First-principles data

## TlCuThTe3 in Cmcm, No. 63, gap: HSE06, wavelength: 589, thickness: 500
r2SCAN+rVV10 with independent particles and HSE06's gap results
difference in optical absorption threshold between polarizations: 0.20 eV
absorption coefficient at 589 nm: 2.08 per μm
maximum theoretical power conversion efficiency (PCE) of a solar absorber layer 500 nm thick: 20.9 %
high-frequency dielectric constant ε∞ in the independent-particle approximation: 9.73